Calculated properties

Calculations on the gas-phase reaction Al(C2H5)2F → AlH(C2H5)F + C2H4 with r2SCAN+rVV10//PBE0-D3(BJ) (remark: the same calculation in ωB97M-V missed its lab check on main-group barriers; the saddle lies below the separated products) yield an activation enthalpy at 298 K (one step) of 122.2 kJ/mol.